compound & theory & remark & reaction energy (each species adsorbed separately) [eV] \\
\hline
H-elimination step cyclo[CCHCH(O)CHCH]* → cyclo[CCCH(O)CHCH]* + H* on an Ru(101̄1) slab & RPBE//rev-vdW-DF2 & not checked against measurements & 0.33 \\